Formula	Symmetry	Case	Functional	Remark	Result
bare TiN(100)	-	C atom (in C3H5O2; bonded to 2 H and 2 C) of reacted EtCOOH (split into C3H5O2 (on Ti) and H (on Ti)), coverage 0.86 per nm²	PBEsol ΔSCF on r²SCAN+rVV10 geometries	not checked against measurements; other products may be lower; the hole is probably overscreened in this small cell; a charge-transfer final state, so the main line may lie higher	core-level C 1s binding-energy shift (relative to C bonded to 2 H and 2 C in gaseous EtCOOH, after adding the adsorbate-free surface's work function) -2.45 eV
bare (0001)-oriented ruthenium surface	-	C atom (in C14H16Ru; bonded to 2 C and Ru, and to Ru of the surface) of reacted Ru(EtCp)2 (split into C14H16Ru (on Ru) and 2 × H (on Ru)), θ = 0.99 nm⁻²	PBEsol ΔSCF on r²SCAN+rVV10 geometries	not checked against measurements; other products may be lower	C 1s XPS chemical shift vs. C bonded to H, 2 C and Ru in the free Ru(EtCp)2 molecule (non-hydrogen neighbours at 1.43, 1.43 and 2.18 Å), after addition of the work function of the adsorbate-free surface -0.47 eV
hydroxylated α-cristobalite SiO2(101) (single silanols, 4.9 OH/nm²)	-	C atom (in a molecule with no bond to the surface; bonded to 3 H and C; one of 3 alike) of intact adsorbed (2,4-dimethylpentadienyl)(ethylcyclopentadienyl)ruthenium, θ = 0.61 nm⁻²	PBEsol ΔSCF on r²SCAN+rVV10 geometries	not checked against measurements	core-level C 1s binding-energy shift (relative to C bonded to 3 H and C in gaseous Ru(EtCp)(dmpd), 1.50 Å from its heavy neighbour) -0.09 eV
bare (110)-oriented tungsten surface	-	C atom (in CO; bonded to O, and to 2 W of the surface) of reacted CoCp(CO)2 (split into C6H5CoO (on W) and CO (on W)), θ = 0.88 nm⁻²	PBEsol ΔSCF on r²SCAN+rVV10 geometries	not checked against measurements; other products may be lower	C 1s core-level shift (CLS) referenced to gaseous CpCo(CO)₂ (C bonded to O and Co) after addition of the adsorbate-free substrate's work function -2.67 eV
α-Al2O3	R-3c	C on Al's site next to interstitial O, charge -3, atom: C with 2 O at 1.25 to 1.28 Å and 1 Al at 1.86 Å, part of the defect	HSE06 ΔSCF on r²SCAN geometries	such values missed their lab check	C 1s core-level binding energy shift relative to substitutional C on the Al site in charge state +1 -6.24 eV
4H-carborundum	-	carbon–nitrogen complex (C_i–N_i), 4H polytype, charge +1, on the Si site with 4 C at 1.89 to 1.90 Å and the C site with 4 Si at 1.88 to 1.90 Å, atom: C with 2 C at 1.34 to 1.42 Å and 1 Si at 1.71 Å, part of the defect	HSE06 ΔSCF on r²SCAN geometries	such values missed their lab check	ΔEB(C 1s) relative to the perfect-crystal C site average 0.80 eV
Mo(110) with one threefold-site O atom per two top-layer Mo atoms (2×1 periodicity)	-	C atom (in CO; bonded to O, and to 2 Mo of the surface) of reacted tricarbonyl(1,3-cyclohexadiene)ruthenium (split into C8H8O2Ru (on Mo and O) and CO (on Mo)), θ = 0.89 nm⁻²	RPBE ΔSCF on r²SCAN+rVV10 geometries	not checked against measurements; other products may be lower	core-level C 1s binding-energy shift (relative to C bonded to O and Ru in gaseous Ru(chd)(CO)3, after adding the adsorbate-free surface's work function) -2.65 eV
(2×1)-reconstructed Si(100) surface with each dimer atom capped by one H	-	C atom (in C2H6Ga; bonded to 3 H and Ga; one of 2 alike) of the adsorbed product of the step Si-H* + GaMe3 → Si-GaMe2* + CH4, θ = 0.85 nm⁻²	HSE06 ΔSCF on r²SCAN+rVV10 geometries	not checked against measurements; the product may have lower forms	C 1s CLS (ref.: C bonded to 3 H and Ga in GaMe3 gas) -1.01 eV
bare (111)-oriented iridium surface	-	C atom (bonded to 3 H and C) of intact adsorbed EtOH, θ = 0.98 nm⁻²	PBEsol ΔSCF on r²SCAN+rVV10 geometries	not checked against measurements	core-level C 1s binding-energy shift (relative to C bonded to 3 H and C in gaseous EtOH, after adding the adsorbate-free surface's work function) -0.84 eV
NiSi(010) (clean surface, Pnma indexing, b = shortest axis)	-	C atom (in C4F5; bonded to 2 F and C) of reacted hexafluorobutadiene (split into C4F5 (on Ni and Si) and F (on Si)), θ = 0.89 nm⁻²	r²SCAN ΔSCF on r²SCAN+rVV10 geometries	not checked against measurements; the thin slab distorts; the surface is metastable, as it has a lower form; other products may be lower	C 1s core-electron binding energy shift (ΔCEBE) from C attached to 2 F and another C in an isolated C4F6 molecule, with the adsorbate-free slab's work function added -4.03 eV; initial-state contribution to the C 1s core-level shift relative to C bonded to 2 F and C in gas-phase C4F6 (work function of the adsorbate-free surface added) -1.12 eV; final-state part of ΔBE(C 1s) vs. C bonded to 2 F and C in C4F6(g) (work function Φ of the adsorbate-free surface added) -2.91 eV
SiO2 on (11-20)-oriented SiC (4H polytype)	-	C atom (bonded to 4 Si at 1.85 to 2.12 Å; 3.0 Å from the defect's centre; 5.2 Å into the 4H-SiC from the interface) at a C vacancy (charge -2; 3.8 Å into the 4H-SiC from the interface) in a stack	HSE06 ΔSCF	atoms' shifts narrowly missed their lab check; one small model of the interface	ΔBE (C 1s, same atom, with defect minus without) -1.41 eV
hydroxylated m-HfO2(-111) slab with 2.3 singly coordinated and 2.3 bridge-bonded OH groups per nm² of surface	-	C atom (in C7H9Ru; bonded to H, 2 C and Ru; one of 4 alike) of the adsorbed product of the step O-H* + Ru(EtCp)(dmpd) → O-Ru(EtCp)* + Hdmpd (dmpd = 2,4-dimethylpentadienyl), θ = 0.76 nm⁻²	r²SCAN ΔSCF on r²SCAN+rVV10 geometries	not checked against measurements; the product may have lower forms	core-level C 1s binding-energy shift (relative to C bonded to H, 2 C and Ru in gaseous Ru(EtCp)(dmpd), 1.42, 1.43 and 2.20 Å from its heavy neighbours) 0.08 eV; initial-state part of the C 1s shift (relative to C bonded to H, 2 C and Ru in gaseous Ru(EtCp)(dmpd), 1.42, 1.43 and 2.20 Å from its heavy neighbours) 0.89 eV; final-state (screening) part of the C 1s shift (relative to C bonded to H, 2 C and Ru in gaseous Ru(EtCp)(dmpd), 1.42, 1.43 and 2.20 Å from its heavy neighbours) -0.81 eV
bare NiAl(110)	-	C atom (in a molecule with no bond to the surface; bonded to 3 C and Ru; one of 2 alike) of intact adsorbed Ru(EtCp)2, coverage 1.08 per nm²	PBEsol ΔSCF on r²SCAN+rVV10 geometries	not checked against measurements; the hole is probably overscreened in this small cell	core-level C 1s binding-energy shift (relative to C bonded to 3 C and Ru in gaseous Ru(EtCp)2, after adding the adsorbate-free surface's work function) -0.51 eV
(0001) face of beta-Si3N4 bearing 6.0 NH2 and 6.0 NH species per square nanometre	-	C atom (in C4H12NSi; bonded to N and 3 C) of the adsorbed product of the step N-H* + SiH2(NHtBu)2 → N-SiH2(NHtBu)* + tBuNH2, θ = 0.67 nm⁻²	r²SCAN ΔSCF on r²SCAN+rVV10 geometries	not checked against measurements; the product may have lower forms	core-level C 1s binding-energy shift (relative to C bonded to N and 3 C in gaseous SiH2(NHtBu)2) -0.87 eV; initial-state part of the C 1s shift (relative to C bonded to N and 3 C in gaseous SiH2(NHtBu)2) -0.16 eV; final-state (screening) part of the C 1s shift (relative to C bonded to N and 3 C in gaseous SiH2(NHtBu)2) -0.71 eV
hydroxylated (010) surface of β-Ga2O3 with OH densities of 5.8 nm⁻² (terminal) and 5.8 nm⁻² (bridging)	-	C atom (in C2H5S; bonded to 3 H and C) of the adsorbed product of the step OH* + EtSH → SEt* + H2O, θ = 0.73 nm⁻²	HSE06 ΔSCF on r²SCAN+rVV10 geometries	not checked against measurements; the product may have lower forms	C 1s CLS (reference: C bonded to 3 H and C in gas-phase C2H5SH) -1.04 eV
bare (111)-oriented rhodium surface	-	C atom (bonded to H and 2 C, and to Rh of the surface) of intact adsorbed hexafluoroacetylacetone (enol), θ = 1.01 nm⁻²	r²SCAN ΔSCF on r²SCAN+rVV10 geometries	not checked against measurements	core-level C 1s binding-energy shift (relative to C bonded to H and 2 C in gaseous Hhfac, after adding the adsorbate-free surface's work function) -2.30 eV; initial-state part of the C 1s shift (relative to C bonded to H and 2 C in gaseous Hhfac, after adding the adsorbate-free surface's work function) 0.72 eV; final-state (screening) part of the C 1s shift (relative to C bonded to H and 2 C in gaseous Hhfac, after adding the adsorbate-free surface's work function) -3.02 eV
CoSi2(111) (bare, Si-Co-Si termination)	-	C atom (bonded to H, N and C; one of 2 alike) of intact adsorbed pyridine, θ = 0.91 nm⁻²	PBEsol ΔSCF on r²SCAN+rVV10 geometries	not checked against measurements	core-level C 1s binding-energy shift (relative to C bonded to H, N and C in gaseous pyridine, after adding the adsorbate-free surface's work function) -1.02 eV
clean monoclinic ZrO2(-111) surface	-	C atom (in C9H24HfN3; bonded to 3 H and N; one of 3 alike) of the adsorbed product of the step Hf(NEtMe)4 → Hf(NEtMe)3* + NEtMe*, θ = 0.75 nm⁻²	PBEsol ΔSCF on r²SCAN+rVV10 geometries	not checked against measurements; the product may have lower forms	carbon 1s core-level shift (CLS) from the C site with 3 H and one N as nearest neighbours in an isolated Hf(NEtMe)4 molecule -0.17 eV
anatase TiO2(001) hydroxylated to 4.7 terminal OH groups/nm²	-	C atom (in C4H12N2Ti; bonded to 3 H and N; one of 4 alike) of the adsorbed product of the step O-H* + O-Ti(NMe2)3* → (O)2Ti(NMe2)2* + HNMe2 (earlier: Ti(NMe2)4 binds at O-H and loses NMe2 as HNMe2), θ = 0.78 nm⁻²	r²SCAN ΔSCF on r²SCAN+rVV10 geometries	not checked against measurements; the real surface's full reconstruction is left out; the product may have lower forms	C 1s binding energy shift relative to C bonded to 3 H and N in gas-phase TDMAT 0.09 eV; initial-state part of the C 1s shift (relative to C bonded to 3 H and N in gaseous Ti(NMe2)4) 1.09 eV; final-state (screening) part of the C 1s shift (relative to C bonded to 3 H and N in gaseous Ti(NMe2)4) -1.00 eV
bare RuAl(110) surface	-	C atom (bonded to 3 H and Si) of intact adsorbed SiMeCl3, θ = 1.00 nm⁻²	r²SCAN ΔSCF on r²SCAN+rVV10 geometries	not checked against measurements; at best metastable, as a reacted form is lower	core-level C 1s binding-energy shift (relative to C bonded to 3 H and Si in gaseous SiMeCl3, after adding the adsorbate-free surface's work function) -1.12 eV; initial-state part of the C 1s shift (relative to C bonded to 3 H and Si in gaseous SiMeCl3, after adding the adsorbate-free surface's work function) 0.77 eV; final-state (screening) part of the C 1s shift (relative to C bonded to 3 H and Si in gaseous SiMeCl3, after adding the adsorbate-free surface's work function) -1.89 eV